First-principles data

- Ga2AlPAs2 in P3m1, -0.75% biaxial strain in the (0001) plane: WC calculated min. direct gap 1.016 eV
- cubic calcium metagermanate perovskite: DFT-r2SCAN calculated min. direct gap 2.755 eV
- CaMgPt2O6 in R3: r2SCANh calculated min. direct gap 2.156 eV
- rhombohedral MgHg6Te7 in R3m, No. 160, -0.8% uniaxial strain along [0001]: DFT-HSE06 calculated min. direct gap 0.164 eV
- Mg2BeZnSe4 in I-42m: DFT-r2SCAN calculated min. direct gap 2.895 eV
- cubic AgInC4N4 in P-43m, No. 215, at 6 GPa: DFT-r2SCAN calculated min. direct gap 4.379 eV
- Ni2GeO6 in C2/m: TM calculated min. direct gap 1.597 eV
- OsGaAl in I4mm: DFT-r2SCAN calculated min. direct gap 1.450 eV
- Ga2AlP3 in C222, on the lattice of Ga2AlAs3: optB86b-vdW calculated min. direct gap 1.242 eV
- CaV2O6 in C2/m: vdW-DF3-opt1 calculated min. direct gap 2.858 eV
- triclinic InBiTa2O8 in P-1, No. 2, -0.8% biaxial strain in the (001) plane: DFT-HSE06 calculated min. direct gap 4.525 eV, total energy per atom referenced to zero strain 1.311 meV/atom, mean in-plane stress σ∥ (positive = tensile) -2.091 GPa
- orthorhombic BeSiN2 in Pna21, -1.6% biaxial strain in the (001) plane: DD-RSH-CAM calculated min. direct gap 7.704 eV